| crystal | symmetry | system | functional | formation energy [eV per atom] |
|---|---|---|---|---|
| AgAu3Hg4S4 | P-1 | - | GGA-PBEsol | -0.1 |
| monoclinic AlB3PSbAs2 | Cm | - | GGA-PBEsol | 0.1 |
| orthorhombic Pd-Cu-Au compound Pd3Cu3Au2 | Cmmm | - | PET-OMAD-S (machine-learned potential) | -0.1 |
| monoclinic SbSeO | C2 | two-dimensional structure, 1-layer-thick film | MACE-MPA-0+D3(BJ) (machine-learned potential) | -0.7 |